r2SCAN+U shifted to the HSE06 gap predicts that AgMnPO4 (P-1) has an onset of direct absorption at 1 per μm of 4.14 eV, a calculated onset above band gap of 0.85 eV, an onset of direct absorption at 10 per μm of 6.05 eV, a direct absorption at 589 nm of 0.00 per μm and an efficiency of an ideal solar cell 0.5 μm thick by direct absorption of 0.2 %.
r2SCAN shifted to the HSE06 gap gives Na2PtH8 (C2/m) an onset of direct absorption at 1 per μm of 5.69 eV, a calculated onset above band gap of 0.17 eV, an onset of direct absorption at 10 per μm of 5.76 eV, a direct absorption at 589 nm of 0.00 per μm and an efficiency of an ideal solar cell 0.5 μm thick by direct absorption of 0.0 %.